Calculated properties

ωB97M-V/SMD//B3LYP-D4 gives the intermediate state in Ge-O bond cleavage by F⁻(aq) in GeO2 modeled as the cluster Ge(OH)3-OGe(OH)3 (1 further explicit water, etchant at 1 mol/L, associative path; at this point: adduct) a Ge-O Wiberg bond order (bond to the leaving group) of 0.58, an intrinsic atomic orbital charge on the central Ge of 1.76 e, an intrinsic atomic orbital charge on the leaving O of -0.98 e and a Ge-F Wiberg bond order (new bond) of 0.47.